- TiMoAl2 (space group Imm2), (010) surface, 12.6 Å film: DFT (PBEsol) electronic DOS in a window of about ±0.2 eV centered on the Fermi energy 0.686 states/eV per atom